Simulation summary

compound	space group	method	remark	result	experiment
NaCuO2	C2/m	hybrid DFT (HSE06)	-	calculated direct gap Eg^dir 2.91 eV	-
IrSeI	Pnma	hybrid DFT (HSE06)	-	calculated direct gap Eg^dir 1.57 eV	-
LuWN3	No. 15	hybrid DFT (HSE06)	-	calculated E_gap 3.14 eV	-
TlAlF4	No. 140	DFT (r2SCAN)	-	mass density 6.19 g/cm^3; energy above the convex hull of competing phases -20 meV/atom; cohesive energy per atom 4.79 eV/atom	TlAlF4 (tetragonal, P4/mmm): density 6.09 g/cm³
LuAuS2	No. 166	an optimally tuned hybrid (PBE-based, with a spin-orbit correction)	-	calculated band gap indirectness (E_dir − Eg) from the optimally tuned hybrid 1.01 eV	-
Li7Mn3O3F7	P4/mmm	r2SCAN+U	the magnetic order is undecided	net magnetic moment μ 0.00 μB per atom	-
Hf6OsSb2	P-62m	DFT (r2SCAN)	-	volume 21.1 Å^3/atom	-
BaAgAl2Sn	No. 129	DFT (r2SCAN)	-	mass density 5.47 g/cm^3; energy above the convex hull of competing phases 41 meV/atom; cohesive energy per atom 3.41 eV/atom; DOS(EF) 0.38 per eV per atom	-
LuAu2	I4/mmm	DFT (r2SCAN)	-	formation energy from the elements -0.92 eV/atom	-
K2SnS2	No. 11	hybrid DFT (HSE06)	-	calculated E_gap 0.61 eV	-
BaHgO2	P63/mmc	DFT (r2SCAN)	-	shear modulus G 11 GPa; elastic modulus 32 GPa	-
ThAsTe	P4/nmm	r2SCAN+rVV10	-	net magnetic moment μ 0.00 μB per atom	-
Cs2ThCl6	No. 225	the Bethe-Salpeter equation (on r2SCAN's bands)	-	S1 exciton binding energy (BSE) 2.148 eV; E(first bright exciton) − E(S1) 366 meV; splitting between the lowest singlet and the first non-dark singlet 366 meV; total oscillator strength of the lowest bright exciton 0.80 per nm³; oscillator strength f of the lowest-energy bright exciton, maximized over light polarization 0.8 per nm³; singlet–triplet energy gap ΔEST 186.5 meV	-
HgCd2O3	No. 12	DFT (r2SCAN)	-	volume 14.2 Å^3/atom	-
CsCoFeO4	No. 149	r2SCAN+U	-	net magnetic moment μ 0.00 μB per atom	-
NaCrS2	Fd-3m	r2SCAN+rVV10	-	maximum local magnetic moment 2.84 μ_B; magnetization 0.50 T; energy of the lowest non-ferromagnetic order relative to the ferromagnetic state 19 meV per magnetic atom	NaCrS2 (R-3m): ordered moment 2.48 μB (for Cr, powder neutron diffraction)